First-principles data

Crystal & Space group & Theory & Remark & Result \\
\hline
SrCaNi3 & P-3m1 & r2SCAN+rVV10 & the magnetic order is undecided & site magnetic moment (max.) 0.35 Bohr magnetons; saturation magnetic polarisation J$_s$ 0.05 T; magnitude of the spin polarization at the Fermi level 26 %; ferromagnetic stabilization energy relative to the lowest competing magnetic order 0.0 meV per magnetic atom \\
CoOF & Pmn2$_1$ & r2SCAN+U & - & site magnetic moment (max.) 2.82 Bohr magnetons; saturation magnetic polarisation J$_s$ 0.00 T \\
BiVS3 & Pnma & r2SCAN+rVV10 & - & site magnetic moment (max.) 1.69 Bohr magnetons; saturation magnetic polarisation J$_s$ 0.23 T; ferromagnetic stabilization energy relative to the lowest competing magnetic order 2 meV per magnetic atom \\
Mn2Pd7I & I4/mmm & r²SCAN & - & site magnetic moment (max.) 4.22 Bohr magnetons; saturation magnetic polarisation J$_s$ 0.00 T; magnitude of the spin polarization at the Fermi level 16 %; ferromagnetic stabilization energy relative to the lowest competing magnetic order -43 meV per magnetic atom \\
GdZr$_6$NbO$_{16}$ & P1 & r²SCAN & the magnetic order is undecided & site magnetic moment (max.) 6.85 Bohr magnetons; saturation magnetic polarisation J$_s$ 0.28 T; ferromagnetic stabilization energy relative to the lowest competing magnetic order 0.0 meV per magnetic atom \\
Fe$_8$Ga & R$\bar{3}$ & r²SCAN & - & site magnetic moment (max.) 2.78 Bohr magnetons; saturation magnetic polarisation J$_s$ 2.22 T; magnitude of the spin polarization at the Fermi level 34 %; ferromagnetic stabilization energy relative to the lowest competing magnetic order 263 meV per magnetic atom \\
Ba$_2$Gd$_2$Co$_6$B$_6$Br & Amm2 & r²SCAN & the magnetic order is undecided & site magnetic moment (max.) 7.05 Bohr magnetons; saturation magnetic polarisation J$_s$ 0.64 T; magnitude of the spin polarization at the Fermi level 4 %; ferromagnetic stabilization energy relative to the lowest competing magnetic order 0.0 meV per magnetic atom \\
NaMn$_5$Ir$_4$As & P4/nmm & r²SCAN & - & site magnetic moment (max.) 3.75 Bohr magnetons; saturation magnetic polarisation J$_s$ 0.00 T; magnitude of the spin polarization at the Fermi level 0.00 %; ferromagnetic stabilization energy relative to the lowest competing magnetic order -213 meV per magnetic atom \\
Ti$_2$GaO & P6$_3$/mmc & r²SCAN & the magnetic order is undecided & site magnetic moment (max.) 0.19 Bohr magnetons; saturation magnetic polarisation J$_s$ 0.00 T; magnitude of the spin polarization at the Fermi level 0.00 %; ferromagnetic stabilization energy relative to the lowest competing magnetic order -1 meV per magnetic atom \\
SrRh & I4$_1$/amd & r²SCAN & the magnetic order is undecided & site magnetic moment (max.) 0.28 Bohr magnetons; saturation magnetic polarisation J$_s$ 0.05 T; magnitude of the spin polarization at the Fermi level 14 %; ferromagnetic stabilization energy relative to the lowest competing magnetic order 1 meV per magnetic atom \\
ScNbCo$_2$Si$_2$ & Pmn2$_1$ & r²SCAN & the magnetic order is undecided & site magnetic moment (max.) 0.76 Bohr magnetons; saturation magnetic polarisation J$_s$ 0.21 T; magnitude of the spin polarization at the Fermi level 4 %; ferromagnetic stabilization energy relative to the lowest competing magnetic order 3 meV per magnetic atom \\
CuMoO$_4$ & C2/m & r2SCAN+U+rVV10 & - & site magnetic moment (max.) 0.69 Bohr magnetons; saturation magnetic polarisation J$_s$ 0.00 T; ferromagnetic stabilization energy relative to the lowest competing magnetic order -49 meV per magnetic atom \\